β-trisilicon tetranitride in P6_3/m, Rh(i) defect, charge +2, spin 1/2, about Ci symmetry, nucleus: N with 3 Si at 1.78 to 1.80 Å and 1 Rh at 2.29 Å, 2.29 Å from the atom with the most spin, mean of 2 alike, the lower in isotropic coupling's size of 2 such
functional: PBEsol on HSE06 geometries
isotropic ¹⁴N hfcc: 3.83 MHz
¹⁴N dipolar HFCC A_dip (A∥ = A_iso + 2A_dip): 0.78 MHz
site spin magnetisation (Voronoi-cell integration): 0.010 electrons

h-boron nitride in P6_3/mmc, (Va(B)–Si(B)) defect complex, at the measured lattice, charge -3, spin 1/2, about C1 symmetry, nucleus: N with 3 B at 1.44 to 1.47 Å, 3.27 Å from the atom with the most spin
functional: DD-PBE0 on HSE06 geometries
isotropic ¹⁴N hfcc: 6.16 MHz
¹⁴N dipolar HFCC A_dip (A∥ = A_iso + 2A_dip): 1.30 MHz
¹⁴N nuclear quadrupole coupling constant: -0.19 MHz
site spin magnetisation (Voronoi-cell integration): 0.032 electrons

AlN (aluminium nitride), (Va(N)–Ca(Al)) defect complex, charge +1, spin 1/2, about Cs symmetry, nucleus: N with 4 Al at 1.85 to 1.93 Å, 1.85 Å from the atom with the most spin, mean of 2 alike
functional: DD-PBE0 on HSE06 geometries
isotropic ¹⁴N hfcc: 4.92 MHz
¹⁴N dipolar HFCC A_dip (A∥ = A_iso + 2A_dip): 1.05 MHz
¹⁴N nuclear quadrupole coupling constant: 0.57 MHz
site spin magnetisation (Voronoi-cell integration): 0.020 electrons

β-gallium sesquioxide, (S(O)–N(O)) defect complex, charge 0, spin 1/2, on the O site with 3 Ga at a mean 1.91 Å and the O site with 3 Ga at a mean 1.87 Å, about C1 symmetry, nucleus: N with 3 Ga at 1.86 to 1.94 Å, part of the defect and with the most spin
functional: r²SCAN on HSE06 geometries
remark: this charge is never the stable one; in a test radical the isotropic part was over 25% off the all-electron value
isotropic ¹⁴N hfcc: 60.5 MHz
¹⁴N dipolar HFCC A_dip (A∥ = A_iso + 2A_dip): 40.5 MHz